Simulation summary

Q: What does r2SCAN+rVV10 give for tetragonal cadmium diarsenide (CdAs$_{2}$) [I4$_{1}$22]?
A: The percent a-axis strain at 1% volumetric strain is 0.42 and the % change in c per 1% change in cell volume is 0.16.

Task: estimate the HSE06 with spin–orbit coupling result for electrons in Li2SnTeO6 [Pnn2].
Answer: S at carrier concentration 1e+18 cm⁻³ and T = 600 K -480 uV/K, S at carrier concentration 1e+19 cm⁻³ and T = 600 K -286 uV/K and S at carrier concentration 1e+20 cm⁻³ and T = 600 K -115 uV/K

Q: What does DFT-r2SCAN give for orthorhombic MgBaO$_{2}$ [Cmcm]?
A: The specific heat at constant volume at 298 K is 0.426 J g⁻¹ K⁻¹.

Q: What does DFT-r2SCAN give for D024 Pd$_{3}$Ti (absolute temperature 600 K) (remark: metallic, and in good metals electrons carry most of the heat; by r2SCAN, their part is 20 W/(m K) at 300 K; the lattice part leaves out scattering by electrons, so may be too high)?
A: The lattice thermal conductivity (k$_{L}$) is 2.2 W m-1 K-1, the isotopically pure lattice thermal conductivity is 2.2 W m-1 K-1, the κ$_{ph}$ with boundary scattering for 100 nm grains is 2.0 W m-1 K-1, the phonon thermal diffusivity D$_{ph}$ is 0.78 mm²/s, the volumetric heat capacity at constant volume is 2.77 MJ/(m³ K) and the heat-capacity-weighted anharmonic linewidth (% of frequency) is 3.2.

Task: estimate the DFT-r2SCAN result for alpha-samarium sesquisulfide.
Answer: Frohlich constant for electrons 1.02, electron polaron binding energy E$_{p}$ 37 meV, polaron effective mass m*$_{p}$ (electron) 0.46 m_e and mean LO phonon frequency ω$_{LO}$ 36 meV

Q: What does DFT-r2SCAN give for CuMoO3F2 [P21/m]?
A: The computed E$_{gap}$ is 1.84 eV.

Q: What does DFT-r2SCAN give for monoclinic lanthanum monosilicate?
A: The specific heat at constant volume at 298 K is 0.388 J g⁻¹ K⁻¹.

Task: estimate the DFT-r2SCAN result for trigonal TiCaTeO$_{6}$ [P312].
Answer: heat of formation -2.44 eV atom⁻¹